formula; space group; case; theory; e²qQ/h of ²⁷Al [MHz]; Voronoi atomic spin population ρ [electrons]
α-Al2O3; R-3c; Y on Al's site next to Y on Al's site, charge +1, spin 1/2, about C1 symmetry, nucleus: Al with 6 O at 1.80 to 2.01 Å, 1.97 Å from the atom with the most spin; DD-PBE0 on HSE06 geometries; 4.14; -0.009
aluminium nitride; -; vacant N site adjacent to Zn incorporated on the Al sublattice, charge +1, spin 1/2, about Cs symmetry, nucleus: Al with 3 N at 1.84 to 1.85 Å, with the most spin, mean of 2 alike; PBEsol on HSE06 geometries; 21.5; 0.206